Computed values

The band of the symmetric Si-O stretch of O bonded to C and Si (mixed with the Si-C stretch of CH2 bonded to C and Si; one mode per cell) at the reacting site after the step Si-H* + Si(nPr)(OMe)3 → Si-Si(nPr)(OMe)2* + MeOH on H–Si(100)(2×1) with one Si–H bond per dimer atom (cell area 1.2 nm²) was studied in rev-vdW-DF2 (remark: not checked against measurements; the product may have lower forms), where its surface-normal component of the infrared intensity per cell equals 0.0 km/mol.